First-principles data

1. Mg2NbIn in P4/mmm, neutral In vacancy, 32-atom cell: PBEsol DOS near E_F (about ±0.4 eV) 0.478 states/eV per atom
2. Pt5PdZn2 in Pbam: HSE06 DOS near E_F (about ±0.4 eV) 0.643 states/eV per atom